DFT results

## CuAgRbCsTe2 (P3m1), 1 + 1 superlattice
HSE results
calculated bandgap: 1.29 eV

## Al2PdNiMg4 (P-3m1), 2 + 2 superlattice
GGA-PBEsol results
formation energy from the elements: -0.36 eV per atom

## Ni4Co3Mo (I4/mmm)
PET-OMat-S (machine-learned potential) results
bulk modulus K: 211 GPa

## PdRhLaSbAs (P4/nmm)
MS2 results
remark: doubtful: it includes the strain energy of another functional's geometry
formation energy from the elements: -1.06 eV per atom

## TiZrK2O6 (Cm), 1 + 1 superlattice
DFT-LDA results
remark: doubtful: it includes the strain energy of another functional's geometry
formation energy from the elements: -2.72 eV per atom

## CoN (cobalt mononitride) (F-43m)
GGA-PBEsol results
formation energy from the elements: -0.04 eV per atom

## NaCl-type lanthanum mononitride
HSE results
calculated bandgap: 0.81 eV

## Zn6CuGaTi4 (P2/c), 2 + 2 superlattice
PET-OMat-S (machine-learned potential) results
isotropic shear modulus μ (Hill approximation): 63.96 GPa
VRH-averaged elastic modulus E: 158.8 GPa
VRH Poisson's ratio: 0.241
longitudinal acoustic velocity (polycrystalline average): 5.340 km/s
vt (polycrystal): 3.118 km/s
ΘD (elastic): 416.7 K

## InCu3 (Pm-3m)
SG4 results
formation energy from the elements: 0.01 eV per atom

## BiFe2Sr2AsN (Cm), 1 + 1 superlattice
GGA-PBEsol results
remark: not the ground state; doubtful
atomic volume: 19.7 Å3/atom

## bct Sn (I4/mmm)
HSE12s results
electronic DOS in a window of about ±0.4 eV centered on the Fermi energy: 0.481 states/eV per atom

## SnMgPAs (Cc)
MS-B86bl results
remark: doubtful: it includes the strain energy of another functional's geometry
formation energy from the elements: -0.34 eV per atom

## GaAl2WTiHf (Cm), 1 + 1 superlattice
DFT-LDA results
remark: doubtful: it includes the strain energy of another functional's geometry
formation energy from the elements: -0.29 eV per atom

## Pd4Pt4WMo (P21/m), 2 + 2 superlattice
r²SCAN results
volumetric mass density: 16.39 g cm⁻³
average distance from each atom to its closest neighbor: 2.717 Å
unit-cell edge length a: 6.175 Å
lattice constant b: 3.885 Å
unit cell dimension c: 12.55 Å
lattice parameter β (conventional cell): 90.70 °

## AuAgCe2Ge2 (P3m1), 1 + 1 superlattice
PBEsol+SOC results
electronic DOS in a window of about ±0.4 eV centered on the Fermi energy: 2.567 states/eV per atom
maximum spin magnetic moment on a single atom: 0.782 Bohr magnetons
magnitude of the largest atomic orbital magnetic moment: 0.604 Bohr magnetons

## PbLiNaGeBr6 (R3)
HSE results
calculated bandgap: 3.91 eV